DFT results

When Ba$_3$TiO$_5$ [I4/mcm] is calculated with DFT-HSE06, the net magnetization is 0.00 μB/atom. When YPd$_2$Sb [I4/mmm] is calculated with DFT-r2SCAN, the net magnetization is 0.00 μB/atom. When La$_2$TiTa$_3$N$_8$ [Cm] is calculated with DFT-PBEsol, the net magnetization is 0.00 μB/atom. We ran r2SCAN+rVV10 on Rb$_2$Sn$_2$O$_3$ [R$\bar{3}$m] and found that its net magnetization is 0.00 μB/atom. We ran r2SCAN+rVV10 on NbSe$_2$ (niobium(IV) selenide) [P$\bar{6}$2c] (remark: the magnetic order is undecided) and found that its net magnetization is 0.30 μB/atom. When Pm31CdN31S [Cm] is calculated with HSEsol (remark: 4f moments left out), the net magnetization is 0.00 μB/atom. We ran HSE06+D3 on Ag2ZnSnTe4 [I-4] and found that its net magnetization is 0.00 μB/atom. When Li$_7$O$_2$F$_3$ [I4/mmm] is calculated with r2SCAN+rVV10, the net magnetization is 0.00 μB/atom. When ZnMoN2 [P63/mmc] is calculated with DFT-r2SCAN, the net magnetization is 0.00 μB/atom. We ran DFT-r2SCAN on Lu$_5$W$_2$N$_5$ [I4/mmm] and found that its net magnetization is 0.00 μB/atom. We ran HSEsol on RbAs3O6 [P-1] and found that its net magnetization is 0.00 μB/atom. We ran DFT-PBEsol on Ta$_2$W$_4$Mo$_3$ [P4/nmm] and found that its net magnetization is 0.00 μB/atom. We ran DFT-r2SCAN on ScPd$_2$Al [I4/mmm] and found that its net magnetization is 0.00 μB/atom. When YBi$_3$O$_6$ [R3m] is calculated with HSE06+D3, the net magnetization is 0.00 μB/atom. We ran DFT-r2SCAN on chalcopyrite Ga2AsP [I-42d] and found that its net magnetization is 0.00 μB/atom. We ran DFT-r2SCAN on SrCaCdF$_6$ [Imm2] and found that its net magnetization is 0.00 μB/atom. When CuGa$_5$Se$_4$ [I$\bar{4}$] is calculated with r2SCAN+rVV10, the net magnetization is 0.00 μB/atom. We ran r2SCAN+rVV10 on NiPt$_2$S$_6$ [P$\bar{3}$1m] and found that its net magnetization is 0.00 μB/atom. When Sr$_3$MgOs$_2$Si$_3$ [P4/nmm] is calculated with DFT-PBEsol, the net magnetization is 0.00 μB/atom. When Pa$_2$CCl [R$\bar{3}$m] is calculated with r2SCAN+rVV10 (remark: the magnetic order is undecided), the net magnetization is 0.06 μB/atom. When La3YO6 [R-3] is calculated with DFT-HSE06, the net magnetization is 0.00 μB/atom. When ordered Sr$_{0.8}$Ca$_{0.2}$O [P3m1] is calculated with DFT-r2SCAN, the net magnetization is 0.00 μB/atom. When Zr4SbN3 [P63/mmc] is calculated with DFT-r2SCAN, the net magnetization is 0.00 μB/atom. We ran r2SCAN+U on Cu$_3$GeTa$_3$O$_{11}$ [R$\bar{3}$c] and found that its net magnetization is 0.00 μB/atom. We ran DFT-r2SCAN on Li$_{20}$Al$_4$H$_7$F$_{25}$ [R3] and found that its net magnetization is 0.00 μB/atom. We ran DFT-r2SCAN on Ta$_3$Co$_4$Zn [Im$\bar{3}$m] and found that its net magnetization is 0.61 μB/atom. We ran DFT-HSE06 on SrCaTi$_2$O$_6$ [Pmn2$_1$] and found that its net magnetization is 0.00 μB/atom. When K$_2$Pt [I4/mcm] is calculated with DFT-r2SCAN (remark: the magnetic order is undecided), the net magnetization is 0.08 μB/atom. When BeCN$_2$ [Fddd] is calculated with DFT-r2SCAN, the net magnetization is 0.00 μB/atom. When KEuF4 [Pnma] is calculated with DFT-r2SCAN (remark: the magnetic order is undecided), the net magnetization is 1.00 μB/atom. When PbCu$_{15}$ZnGa$_8$Al$_7$Te$_{32}$ [P$\bar{4}$] is calculated with HSEsol, the net magnetization is 0.00 μB/atom. When K$_2$SrSnO$_4$ [I$\bar{4}$] is calculated with DFT-HSE06, the net magnetization is 0.00 μB/atom.